Computed values

crystal, space group, system, functional, remark, result, measured
Ti₂ZrNi₄Si₄, Immm, -, PBEsol, -, enthalpy of formation -0.91 eV atom⁻¹, -
Ba2Bi, I4/mmm, -, WC, doubtful: it includes the strain energy of another functional's geometry, enthalpy of formation -0.89 eV atom⁻¹, -
delafossite YCuO₂, R3̄m, -, PBEsol, -, theoretical largest energy gap near the Fermi level 2.622 eV; theoretical energy gap between occupied and unoccupied states 2.622 eV, YCuO2 (phase not stated): optical gap 3.5 eV
Ca3HfSn2N6, C2/m, -, r2SCAN, -, CBM effective mass 0.26 m_e, -
TiTaWAl, -, "thin (110)-oriented layer, about 12 Å thick, with Ga for the outermost Al", WC, -, electronic DOS in a window of about ±0.2 eV centered on the Fermi energy 0.760 states/eV per atom, -
2H-silver aluminum oxide, -, "tungsten atom occupying a silver lattice site, 1 in 8", AM05, doubtful: it includes the strain energy of another functional's geometry, energy of substitution 2.87 eV, -
Hg₃ZrS₂Cl₆, P2₁/c, "gold atom occupying a mercury lattice site (site 1 of 2), 1 in 6", N12, doubtful, cell spin magnetic moment 0.982 μ_B; maximum spin magnetic moment on a single atom 0.369 μ_B, -
WPd₈, I4/mmm, -, PET-OMAD-S (machine-learned potential), -, bulk modulus B0 208 GPa, -